DFT results

[r2SCAN+D4] AgAlS2 (Pna21), at 6 GPa: wavenumber of the lowest-lying optical phonon at the Brillouin zone centre (negative if imaginary) = 28.55 cm⁻¹, direction-averaged optical dielectric constant = 5.463, long-wavelength index of refraction (isotropic average) = 2.337; vs measured: AgAlS2 (chalcopyrite, I-42d) at ambient pressure: refractive index 2.3